First-principles data

| compound | symmetry | system | theory | remark | result |
|---|---|---|---|---|---|
| InPS4 | I-4 | +2% biaxial strain in the (001) plane, other dimensions held | SevenNet-0 (machine-learned potential) | - | elastic strain energy 1.868 meV atom⁻¹; mean in-plane stress σ∥ (positive = tensile) 0.547 GPa |
| MoReS2Se2 | - | sheet, +1.5% biaxial strain in its plane | PET-OMat-S (machine-learned potential) | - | elastic strain energy 4.374 meV atom⁻¹; average in-plane stress σ2D (+ tensile, − compressive) 1.472 N/m |
| carbon (C) | - | sheet, +2.4% biaxial strain in its plane | rSCAN | - | elastic strain energy 36.01 meV atom⁻¹; average in-plane stress σ2D (+ tensile, − compressive) 9.388 N/m |
| ScCu2AlO4 | C2/m | +2.25% shear strain between [010] and [100] | PET-OMat-S (machine-learned potential) | - | elastic strain energy 0.462 meV atom⁻¹; τ_shear 0.596 GPa |
| Bi4AsO4I | C2/m | +2.25% uniaxial strain along [100], other dimensions held | GGA-PBEsol | - | elastic strain energy 3.304 meV atom⁻¹; stress along the uniaxial loading direction (positive for tension) 2.359 GPa |
| BaSrTi2O6 | P4mm | -1.6% biaxial strain in the (001) plane | rigid-ion Morse (force field) | doubtful | elastic strain energy 4.845 meV atom⁻¹; mean in-plane stress σ∥ (positive = tensile) -3.982 GPa |
| strontium titanate (SrTiO3) | Amm2 | +1.5% uniaxial strain along [001] | GGA-PBE | - | elastic strain energy 1.294 meV atom⁻¹; stress along the uniaxial loading direction (positive for tension) 2.469 GPa |
| CaCl2 | Fm-3m | +2.25% shear strain between [110] and [001] | SevenNet-0 (machine-learned potential) | - | elastic strain energy 0.108 meV atom⁻¹; τ_shear 0.061 GPa |
| GaAlO3 | R3c | -2% biaxial strain in the (0001) plane | PET-OMat-S (machine-learned potential) | - | elastic strain energy 11.58 meV atom⁻¹; mean in-plane stress σ∥ (positive = tensile) -10.19 GPa |
| Ga3Al3P4As2 | Pmm2 | +2% uniaxial strain along [010], other dimensions held | GGA-PBE | - | elastic strain energy 3.735 meV atom⁻¹; stress along the uniaxial loading direction (positive for tension) 2.771 GPa |
| GeBiInTe4 | - | sheet, -1.2% uniaxial strain along a shortest lattice vector | GGA-PBE | doubtful: the cells may differ in a second way, such as a distortion that only some of them made, so their differences needn't come from the stated change | elastic strain energy -0.435 meV atom⁻¹; σ2D (uniaxial, tensile positive) -0.266 N/m |
| Si4CGe3 | Amm2 | -1.6% uniaxial strain along [010] | GGA-PBEsol | - | elastic strain energy 2.413 meV atom⁻¹; stress along the uniaxial loading direction (positive for tension) -2.671 GPa |
| HfSi2O6 | C222 | +3.6% shear strain between [100] and [001] | PET-MAD-S 1.6+D3(BJ) (machine-learned potential) | - | elastic strain energy 0.181 meV atom⁻¹; τ_shear 0.277 GPa |
| LiMg7 | P-6m2 | +0.5% biaxial strain in the (0001) plane | MEAM (force field) | - | elastic strain energy 0.233 meV atom⁻¹; mean in-plane stress σ∥ (positive = tensile) 0.324 GPa |
| W2Ta3 | Fmmm | -3% uniaxial strain along [100], other dimensions held | EAM (force field) | - | elastic strain energy 16.29 meV atom⁻¹; stress along the uniaxial loading direction (positive for tension) -10.38 GPa |
| MgZnO2 | P3m1 | -1% biaxial strain in the (10-10) plane | rigid-ion Morse (force field) | - | elastic strain energy 0.958 meV atom⁻¹; mean in-plane stress σ∥ (positive = tensile) -1.294 GPa |
| Ag2BiO3 | Pc | +3.38% shear strain between [100] and [010] | MACE-MPA-0 (machine-learned potential) | - | elastic strain energy 0.806 meV atom⁻¹; τ_shear 0.494 GPa |
| SrAl2TiO6 | Imm2 | -2% biaxial strain in the (010) plane | GGA-PBE | - | elastic strain energy 8.523 meV atom⁻¹; mean in-plane stress σ∥ (positive = tensile) -6.429 GPa |
| GaAlAsBi | Pmm2 | +2% uniaxial strain along [001], other dimensions held | PET-OMAD-S (machine-learned potential) | - | elastic strain energy 2.304 meV atom⁻¹; stress along the uniaxial loading direction (positive for tension) 1.352 GPa |
| CaBi2Pb | P4/mmm | -0.5% uniaxial strain along [100] | SevenNet-l3i5 (machine-learned potential) | - | elastic strain energy 0.016 meV atom⁻¹; stress along the uniaxial loading direction (positive for tension) -0.034 GPa |
| SiO2 | P6222 | -0.75% uniaxial strain along [0001] | DFT-LDA | - | elastic strain energy 0.208 meV atom⁻¹; stress along the uniaxial loading direction (positive for tension) -0.625 GPa |
| Mo2STe3 | Imm2 | -0.5% biaxial strain in the (010) plane | r2SCAN+rVV10 | - | elastic strain energy 0.758 meV atom⁻¹; mean in-plane stress σ∥ (positive = tensile) -0.897 GPa |
| CdZn3Se4 | Pmm2 | +2.4% biaxial strain in the (100) plane | Stillinger-Weber (force field) | - | elastic strain energy 9.943 meV atom⁻¹; mean in-plane stress σ∥ (positive = tensile) 2.708 GPa |
| Cd4S3Se | Pmm2 | +1.6% biaxial strain in the (001) plane, other dimensions held | GGA-PBE | - | elastic strain energy 4.503 meV atom⁻¹; mean in-plane stress σ∥ (positive = tensile) 1.619 GPa |
| GaAl3O6 | R-3 | +2% uniaxial strain along [11-20], other dimensions held | PET-OMAD-S (machine-learned potential) | - | elastic strain energy 4.656 meV atom⁻¹; stress along the uniaxial loading direction (positive for tension) 8.280 GPa |
| Zr3NbTi4Si8 | Pmm2 | +1.6% biaxial strain in the (001) plane | MACE-MPA-0 (machine-learned potential) | - | elastic strain energy 6.748 meV atom⁻¹; mean in-plane stress σ∥ (positive = tensile) 3.991 GPa |
| Mg2ZnO3 | P-3m1 | +0.5% biaxial strain in the (11-20) plane | rigid-ion Morse (force field) | - | elastic strain energy 0.511 meV atom⁻¹; mean in-plane stress σ∥ (positive = tensile) 1.735 GPa |
| Si2CGe | R3m | +1% biaxial strain in the (0001) plane, other dimensions held | GGA-PBE | doubtful | elastic strain energy 1.539 meV atom⁻¹ |
| Co4NiSi10 | R-3m | +2.4% biaxial strain in the (10-10) plane | PET-OMAD-S (machine-learned potential) | - | elastic strain energy 12.96 meV atom⁻¹; mean in-plane stress σ∥ (positive = tensile) 6.498 GPa |
| BiSbTe3 | - | sheet, +2.4% biaxial strain in its plane | GGA-PBEsol | - | elastic strain energy 8.066 meV atom⁻¹; average in-plane stress σ2D (+ tensile, − compressive) 1.621 N/m |
| indium monoselenide (InSe) | R3m | +0.75% biaxial strain in the (0001) plane | CHGNet 0.3.0+D3(BJ) (machine-learned potential) | - | elastic strain energy 0.469 meV atom⁻¹; mean in-plane stress σ∥ (positive = tensile) 0.298 GPa |
| In3GaN4 | P3m1 | -0.8% uniaxial strain along [0001] | PET-OMat-S (machine-learned potential) | - | elastic strain energy 0.637 meV atom⁻¹; stress along the uniaxial loading direction (positive for tension) -1.642 GPa |